[r2SCAN] orthorhombic Ti5As3 (Pnma, orthorhombic): bulk modulus = 144 GPa
[r2SCAN] orthorhombic MgGa2 (Pbam, orthorhombic): formation energy = -0.14 eV per atom; vs observed: MgGa2 (phase not stated): formation enthalpy = -34.2 kJ/mol, or -0.11815 eV/atom (referred to solid Mg and solid Ga)
[r2SCAN+rVV10] tetragonal Ga2PbTe (I-42d, tetragonal): formation energy = -0.06 eV per atom
[r2SCAN] monoclinic La4Ga2Sn5 (C2/m, monoclinic): net magnetization = 0.00 μB/atom